PBEsol run on Cd5HgTe6 (P31m, #157) finished: electron band mass = 0.04 m_0
GAM run on RbBaP (P63/mmc) (remark: doubtful) finished: electron band mass = 0.21 m_0